First-principles data

| compound | case | theory | mean length of the stretching bonds [Å] |
|---|---|---|---|
| α-cristobalite SiO2(101) with a single-silanol density of 4.9 nm⁻² | band of the Si-O stretch of OH bonded to Hf and Si (one mode per cell) at the reacting site before the step O-HfCl3* + O → O-HfOCl2* + Cl (earlier: HfCl4 binds at O-H and loses Cl as HCl), cell covering 1.6 square nanometres | rev-vdW-DF2 | 1.688 |